A-type lanthana, substitutional Al impurity at the La site adjacent to a La vacancy defect, ground-state structure at each charge state q by DD-r2SCAN (remark: not checked against measurements) -> lowest principal value of the elastic dipole (positive if it expands the crystal) (charge -3, Fermi level at the valence band top) -9.5 eV, middle principal value of the elastic dipole (positive if it expands the crystal) (charge -3, Fermi level at the valence band top) -4.0 eV, highest principal value of the elastic dipole (positive if it expands the crystal) (charge -3, Fermi level at the valence band top) 1.3 eV
CH2C(CH)O/Ru(10-15) by rev-vdW-DF2 -> net Bader charge on the adsorbate -0.96 e, work function change on adsorption (one adsorbate per 1.35 nm²) -0.01 eV, highest harmonic wavenumber of the adsorbate 3085 cm-1
interstitial H at the Σ5 (310)[001] symmetric tilt grain boundary in θ-CuAl2, areal solute density 1/0.91 nm⁻² by RPBE (remark: not checked against measurements) -> segregation energy from an interstitial site in bulk CuAl2 (negative if bound) (most stable site) 0.04 eV
alpha-gallium nitride, substitutional Ge impurity at the N site, charge +2, spin 3/2, about C3v symmetry, nucleus: Ga with 4 N at 1.95 to 1.96 Å, 3.31 Å from the atom with the most spin by PBEsol on HSE06 geometries -> quadrupole coupling eQVzz/h of ⁶⁹Ga -4.01 MHz, net spin on the atom (in its Voronoi cell) 0.004 electrons
cleavage of the Mo(NH2)3–NH2 bond in gas-phase Mo(NH2)4 by r2SCAN-D4//ωB97X-D3(BJ) (remark: not checked against measurements) -> bond dissociation energy at 0 K 2.81 eV
aluminum nitride (P6_3mc), ordered substitutional alloy with Sc occupying 1/4 of the Al sites, wurtzite, charge-neutral Al3ScN4 cell, space group P3m1, Sc occupying entire (0001) planes, (10-10)[-12-10] shear with all other stress components relaxed by r²SCAN -> strain normal to the plane (at 21% shear strain) 3.4 %, strain normal to the plane (at 22.8% shear strain) 3.7 %, strain normal to the plane (at 24.5% shear strain) 4.1 %
Pca2₁ ZrO2 with La on 6.25% and Ta on 6.25% of the cation sites, zero external stress, one Zr28La2Ta2O64 SQS supercell, one domain, index 1 for the long axis and 3 for the polar axis, pointing along P relative to fluorite by r²SCAN (remark: not checked against measurements) -> piezoelectric constant d33 -2.6 pm/V, piezoelectric constant d31 -5.7 pm/V, piezoelectric constant d32 -2.3 pm/V, piezoelectric constant d15 -4.5 pm/V, piezoelectric constant d24 9.6 pm/V, piezoelectric constant d33,f of a clamped film (along c) -4.89 pm/V
the reaction Mo(HCl)(NH2)Cl* → Mo(NH2)Cl* + HCl* on Mo/N-terminated β-Mo2N(001) by rev-vdW-DF2 (remark: this method missed its lab check; only an estimate, as no saddle converged) -> activation barrier from the adsorbed reactant 0.13 eV
gas-phase dissociation AlMeI2 → AlMeI + I by B2GP-PLYP-D3(BJ)//ωB97X-D3(BJ) (remark: not checked against measurements) -> bond dissociation energy at 0 K 3.53 eV
homogeneous gas-phase protolytic reaction between Co(CH2CHCH2)(CO)3 and HCOOH producing Co(HCOO)(CO)3 and CH3CHCH2 by ωB97M-V//ωB97X-D3(BJ) -> Eckart tunneling factor at the highest transition state (100 °C, triplet path) 1.7, Eckart tunneling factor at the highest transition state (200 °C, triplet path) 1.4, Eckart tunneling factor at the highest transition state (300 °C, triplet path) 1.2, Eckart tunneling factor at the highest transition state (400 °C, triplet path) 1.2
gaseous Cu(acac)(OH2)⁻, doublet, in loosely held pieces, anion of: (acetylacetonato)(aqua)copper by ωB97X-D3(BJ) -> zero-point energy 3.690 eV
isolated neutral O–Ni atom pair, lowest-energy electronic solution found, vs. two non-interacting atoms by scalar-relativistic Hartree-Fock (remark: not checked against measurements) -> interaction energy (0.4 Å apart) 885.2 eV, interaction energy (0.45 Å apart) 611.5 eV, interaction energy (0.5 Å apart) 428.8 eV, interaction energy (0.6 Å apart) 223.1 eV, interaction energy (0.7 Å apart) 125.4 eV, interaction energy (0.8 Å apart) 74.45 eV
zinc-blende gallium phosphide (F-43m), substitutional O impurity at the P site, net charge -1 per defect, number density 1 x 10^20/cm^3, scattering by free charge carriers excluded by r2SCAN + T-matrix and Boltzmann transport (remark: this method missed its lab check on dopants that give free carriers) -> lattice thermal conductivity at 300 K (with only the defect's mass change) 99.6 W/(m K)
clean (110) surface of RuAl, C atom (in C14H17Ru; bonded to H and 2 C, and to Ru of the surface) of reacted Ru(EtCp)2 (split into C14H17Ru (on Al and Ru) and H (on Ru)), θ = 1.00 nm⁻² by PBEsol ΔSCF on r2SCAN+rVV10 geometries (remark: not checked against measurements; other products may be lower) -> core-level C 1s binding-energy shift (relative to C bonded to H, 2 C and Ru in gaseous Ru(EtCp)2, 1.43, 1.43 and 2.18 Å from its heavy neighbours, after adding the adsorbate-free surface's work function) -1.24 eV
electron-induced dipolar dissociation of gaseous GaCl2(OH) into GaCl2⁺ and OH⁻ by B2GP-PLYP-D3(BJ)//ωB97X-D3(BJ) (remark: not checked against measurements) -> thermochemical threshold energy at 0 K 10.61 eV
gaseous Si(SiH3)3, name: tris(silyl)silicon by PBE0-D3(BJ)//ωB97X-D3(BJ) -> adiabatic ionization energy 7.30 eV
Cu2O(100) with 5.6×10¹⁴ cm⁻² bridging OH (copper native oxide model), reaction [C2H3O2]* + MoCl5 → Cl* + [C2H3O2]MoCl4* at a full inhibitor layer of acetic acid (bound by AcOH + OH* → C2H3O2* + H2O; 5.6 per nm²), simulation cell cross-section 1.43 nm² by optB88-vdW//r2SCAN+rVV10 (remark: not checked against measurements) -> reaction energy (from the separated reactants to the adsorbed products) -0.70 eV
the reaction cyclo[CH(SiH3)CHCHCHCH]* → cyclo[CH(SiH2)CHCHCHCH]* + H* on Si-terminated tetragonal MoSi2(112) by rev-vdW-DF2 (remark: not checked against measurements; the surface itself rearranges) -> reaction energy (each species adsorbed separately) -0.79 eV
single Ni adatom on 1L-MoS2 by HSE06//r2SCAN+rVV10 (remark: the same calculation in r2SCAN+rVV10 missed its lab check on barriers) -> hopping diffusion barrier in the easiest direction 0.783 eV
silver (Fm-3m), freestanding 0.71-nm-thick (111)-oriented thin film, 3 monolayers by RPBE on rescaled r2SCAN geometries (remark: not checked against measurements) -> excess energy over the bulk crystal (0 K) 0.177 eV/atom, excess energy per nominal surface area (0 K) 0.55 J/m²
clean Ge0.875Sn0.125(001)-(2×1) surface of a layer commensurate with the germanium lattice (−1.9% in-plane strain), reaction SiH4(g) → SiH3* + H* (dissociative adsorption) at the two atoms of one dimer (bare Ge and bare Ge), periodic surface cell, 2.56 nm² by RPBE//r2SCAN+rVV10 (remark: r2SCAN+rVV10 missed its lab check on barriers; one random arrangement of the alloy) -> activation barrier (from the adsorbed state) 0.61 eV, transition-state energy (relative to the separated reactants) 0.80 eV, reverse barrier 1.59 eV, overall barrier (largest rise from any state to a later one) 0.80 eV
Al/1T-HfSe2 monolayer with one upper-face Se monovacancy (one Al atom, no substrate), as-landed position, atom supplied from below by r2SCAN+rVV10 (remark: the spin state depends on the k-mesh) -> Hirshfeld moment of Al 0.00 μB, net spin moment 3 μB
TiO2 anatase, (001) film clamped to the lattice of LaNiO3, space group I41/amd, the ideal anatase cell's axes a ≤ b by DFT-LDA (remark: not checked against measurements) -> lattice constant a 3.759 Å, lattice constant b 3.759 Å, lattice constant c 9.397 Å, volume per formula unit 33.19 Å³
organosilicate glass (SiCOH) with two methyl groups to three Si (modelled as Si27C18O45H54), reaction Si-CH3 + H2S → Si-SH + CH4 of one molecule with one Si-CH3 bond, at one 1.83 Å bond picked as typical, with the attacked Si bonded to 3 O and 1 C, and the leaving C to 3 H and 1 Si at angles of 109°, 110° and 113° to the bond, at the transition state by r2SCAN+rVV10 (remark: the glass is a bond-switching model; other bonds change too) -> Bader charge of the attacked Si 3.14 e, Bader charge of the leaving C -0.59 e, Bader charge of the molecule's S -0.47 e, Bader charge of the transferred H 0.15 e